[r²SCAN+rVV10] a-Si3N4 surface bearing 4.3 NH2 groups and 4.3 NH groups per nm², reaction C3H4F3S* → C3H3F3 + S* + H* at a full inhibitor layer of CF3C2H4SH (bound by CF3C2H4SH + NH2* → C3H4SF3* + NH3; 3.4 per nm²), surface cell area 1.16 nm² (remark: one patch of a glass that a learned potential made; the slab has a lower form): dTS(H–N) of the bond formed in the reaction = 1.15 Å, dTS(S–C) of the bond cleaved in the reaction = 2.22 Å, dTS(C–H) of the bond cleaved in the reaction = 1.66 Å, lower limit of the transition-state imaginary frequency = 503 cm⁻¹, ZPE contribution to the barrier height = -0.14 eV
[r²SCAN+rVV10] hydroxylated m-ZrO2(-111) with 4.5 bridging OH/nm², reaction O-H* + Mo(NMe2)4 → O-Mo(NMe2)3* + HNMe2 (Mo(NMe2)4 = tetrakis(dimethylamido)molybdenum), surface cell area 1.33 nm² (remark: its electronic state is in doubt): dTS(H–N) of the bond formed in the reaction = 1.21 Å, dTS(Mo–O) of the bond formed in the reaction = 2.45 Å, dTS(O–H) of the bond cleaved in the reaction = 1.31 Å, dTS(Mo–N) of the bond cleaved in the reaction = 2.15 Å, lower limit of the transition-state imaginary frequency = 621 cm⁻¹, zero-point energy of the transition state less that of the separated reactants = 0.10 eV